Hf2GeN (P63/mmc, No. 194)
functional: PBEsol
minimum optical phonon frequency ω_min at the Γ point (imaginary modes negative): 62.92 1/cm
ab-plane electron-phonon resistivity at 300 K: 12.68 μΩ·cm
phonon-limited resistivity along the c axis at 300 K: 29.78 μΩ·cm
electron-phonon coupling strength λ: 0.479
electron MFP at 300 K: 7.148 nm

CsTlCu2Br3Cl (P1, No. 1), +2.4% biaxial strain parallel to (001)
functional: PBEsol
minimum optical phonon frequency ω_min at the Γ point (imaginary modes negative): 18.85 1/cm
average electronic part of the relative permittivity: 3.747
direction-averaged n(0): 1.936

Li2LaAlO4 (I-42m, No. 121), +0.8% biaxial strain parallel to (110)
functional: r2SCAN
minimum optical phonon frequency ω_min at the Γ point (imaginary modes negative): 172.4 1/cm
average electronic part of the relative permittivity: 3.531
direction-averaged n(0): 1.879

YCuBC (P4/nmm, No. 129)
functional: HSE06
minimum optical phonon frequency ω_min at the Γ point (imaginary modes negative): 115.9 1/cm

Mg4RhAg (P4/mmm, No. 123), at 3 GPa
functional: PET-OMAD-S (machine-learned potential)
minimum optical phonon frequency ω_min at the Γ point (imaginary modes negative): 72.49 1/cm

Ag2MgZnAs2 (P-4m2)
functional: HSE12s
minimum optical phonon frequency ω_min at the Γ point (imaginary modes negative): 31.63 1/cm

palmierite-type strontium orthovanadate, -1.2% biaxial strain parallel to (0001)
functional: PBEsol
minimum optical phonon frequency ω_min at the Γ point (imaginary modes negative): -68.69 1/cm
average electronic part of the relative permittivity: 3.954
direction-averaged n(0): 1.988
Δn (n_e − n_o): 0.010

LaRuGeN (P4/nmm)
functional: PBEsol
minimum optical phonon frequency ω_min at the Γ point (imaginary modes negative): 84.12 1/cm
ab-plane electron-phonon resistivity at 300 K: 35.16 μΩ·cm
phonon-limited resistivity along the c axis at 300 K: 118.9 μΩ·cm
electron-phonon coupling strength λ: 0.376
electron MFP at 300 K: 5.367 nm

LaPdGe (I41md, No. 109)
functional: PBEsol
minimum optical phonon frequency ω_min at the Γ point (imaginary modes negative): 61.49 1/cm

CsCaTlF4 (I4mm, No. 107)
functional: HSE06
minimum optical phonon frequency ω_min at the Γ point (imaginary modes negative): -57.73 1/cm

YNi2Si2 (I4/mmm, No. 139), -1% biaxial strain parallel to (110)
functional: PBEsol
minimum optical phonon frequency ω_min at the Γ point (imaginary modes negative): 130.4 1/cm

AgIn3As2S2 (P-4m2), at 1.5 GPa
functional: optPBE-vdW
minimum optical phonon frequency ω_min at the Γ point (imaginary modes negative): 28.75 1/cm

Mg2Zn2SeTe3 (P-4m2, No. 115)
functional: HSE06
minimum optical phonon frequency ω_min at the Γ point (imaginary modes negative): 43.81 1/cm

NaCd2AlS4 (I-42m, No. 121)
functional: PBEsol
minimum optical phonon frequency ω_min at the Γ point (imaginary modes negative): 60.87 1/cm
average electronic part of the relative permittivity: 5.110
direction-averaged n(0): 2.261
Δn (n_e − n_o): -0.033

RbB2NbO6 (R-3, No. 148)
functional: MACE-MPA-0 (machine-learned potential)
remark: doubtful
minimum optical phonon frequency ω_min at the Γ point (imaginary modes negative): 20.61 1/cm

KNaAsH (P3m1), on the lattice of KNaPH
functional: vdW-DF2
minimum optical phonon frequency ω_min at the Γ point (imaginary modes negative): 68.39 1/cm